Computed values

Calculations on orthorhombic Be1 Cl1 I1 (space group Cmmm, #65) with rev-vdW-DF2 yield an E_f of -1.1 eV atom⁻¹.